{"compound": "Gd3O4", "space_group": "P-3m1, trigonal", "method": "PET-OMat, harmonic, on a structure that the potential relaxed and DFT didn't", "lowest Γ-point optical phonon frequency from a machine-learned potential (negative if imaginary) [cm-1]": 7, "maximum phonon frequency at Γ from a machine-learned interatomic potential (no NAC) [cm-1]": 536, "phonon ω_min over cell-doubling q (ML potential, < 0 if imaginary) [cm-1]": 3, "highest phonon frequency from a machine-learned interatomic potential [cm-1]": 561}
{"compound": "SrY2NiO5", "space_group": "Immm", "method": "PET-OMat, harmonic, on a structure that the potential relaxed and DFT didn't", "lowest Γ-point optical phonon frequency from a machine-learned potential (negative if imaginary) [cm-1]": -62, "maximum phonon frequency at Γ from a machine-learned interatomic potential (no NAC) [cm-1]": 794, "phonon ω_min over cell-doubling q (ML potential, < 0 if imaginary) [cm-1]": -138, "frequency of the most unstable phonon mode with a machine-learned interatomic potential (negative, or 0 if all modes are stable) [cm-1]": -138, "highest phonon frequency from a machine-learned interatomic potential [cm-1]": 798}
{"compound": "NiGaF5", "space_group": "C2221", "method": "PET-OMat, harmonic, on a structure that the potential relaxed and DFT didn't", "lowest Γ-point optical phonon frequency from a machine-learned potential (negative if imaginary) [cm-1]": 103, "maximum phonon frequency at Γ from a machine-learned interatomic potential (no NAC) [cm-1]": 570, "phonon ω_min over cell-doubling q (ML potential, < 0 if imaginary) [cm-1]": 50, "frequency of the most unstable phonon mode with a machine-learned interatomic potential (negative, or 0 if all modes are stable) [cm-1]": 0, "highest phonon frequency from a machine-learned interatomic potential [cm-1]": 588, "average phonon frequency from a machine-learning interatomic potential [cm-1]": 285}
{"compound": "SnOS", "space_group": "P2/m, monoclinic", "method": "PET-MAD, harmonic, on a structure that the potential relaxed and DFT didn't", "lowest Γ-point optical phonon frequency from a machine-learned potential (negative if imaginary) [cm-1]": -16, "maximum phonon frequency at Γ from a machine-learned interatomic potential (no NAC) [cm-1]": 761, "phonon ω_min over cell-doubling q (ML potential, < 0 if imaginary) [cm-1]": -16, "frequency of the most unstable phonon mode with a machine-learned interatomic potential (negative, or 0 if all modes are stable) [cm-1]": -16, "highest phonon frequency from a machine-learned interatomic potential [cm-1]": 764}
{"compound": "MnWO4(SeO3)", "space_group": "P2_1/c, monoclinic", "method": "PET-OMat, harmonic, on a structure that the potential relaxed and DFT didn't", "lowest Γ-point optical phonon frequency from a machine-learned potential (negative if imaginary) [cm-1]": 58, "maximum phonon frequency at Γ from a machine-learned interatomic potential (no NAC) [cm-1]": 900, "phonon ω_min over cell-doubling q (ML potential, < 0 if imaginary) [cm-1]": 39, "frequency of the most unstable phonon mode with a machine-learned interatomic potential (negative, or 0 if all modes are stable) [cm-1]": 0, "highest phonon frequency from a machine-learned interatomic potential [cm-1]": 906, "average phonon frequency from a machine-learning interatomic potential [cm-1]": 380}
{"compound": "Co2Sn2Ge", "space_group": "P-3m1, trigonal", "method": "PET-MAD, harmonic, on a structure that the potential relaxed and DFT didn't", "lowest Γ-point optical phonon frequency from a machine-learned potential (negative if imaginary) [cm-1]": 12, "maximum phonon frequency at Γ from a machine-learned interatomic potential (no NAC) [cm-1]": 338, "phonon ω_min over cell-doubling q (ML potential, < 0 if imaginary) [cm-1]": 4, "frequency of the most unstable phonon mode with a machine-learned interatomic potential (negative, or 0 if all modes are stable) [cm-1]": 0, "highest phonon frequency from a machine-learned interatomic potential [cm-1]": 338, "average phonon frequency from a machine-learning interatomic potential [cm-1]": 169}
{"compound": "SrGaSn5", "space_group": "P3m1, trigonal", "method": "PET-MAD, harmonic, on a structure that the potential relaxed and DFT didn't", "lowest Γ-point optical phonon frequency from a machine-learned potential (negative if imaginary) [cm-1]": 5, "maximum phonon frequency at Γ from a machine-learned interatomic potential (no NAC) [cm-1]": 204, "phonon ω_min over cell-doubling q (ML potential, < 0 if imaginary) [cm-1]": 2, "frequency of the most unstable phonon mode with a machine-learned interatomic potential (negative, or 0 if all modes are stable) [cm-1]": 0, "highest phonon frequency from a machine-learned interatomic potential [cm-1]": 204, "average phonon frequency from a machine-learning interatomic potential [cm-1]": 118}
{"compound": "PrZn3WN5", "space_group": "P21", "method": "PET-OMat, harmonic, on a structure that the potential relaxed and DFT didn't", "lowest Γ-point optical phonon frequency from a machine-learned potential (negative if imaginary) [cm-1]": 75, "maximum phonon frequency at Γ from a machine-learned interatomic potential (no NAC) [cm-1]": 857, "phonon ω_min over cell-doubling q (ML potential, < 0 if imaginary) [cm-1]": 44, "frequency of the most unstable phonon mode with a machine-learned interatomic potential (negative, or 0 if all modes are stable) [cm-1]": 0, "highest phonon frequency from a machine-learned interatomic potential [cm-1]": 864, "average phonon frequency from a machine-learning interatomic potential [cm-1]": 322}